formula	symmetry	method	formation energy [eV/atom]	experimental value
NpN (neptunium mononitride)	P6<sub>3</sub>/mmc, #194	PBEsol	-0.75	NpN (Fm-3m): formation enthalpy = -305 kJ/mol (298.15 K, assessed value, from vaporisation data near 2000 K, vapour pressure measurements)